First-principles data

With rigid-ion Morse (force field), we obtain for TiSi3O8 in P-3m1 (P3m1 order with 20% unlike pairs) a total energy with respect to the P3m1 configuration with 50% unlike-atom pairs of 22.49 meV per atom.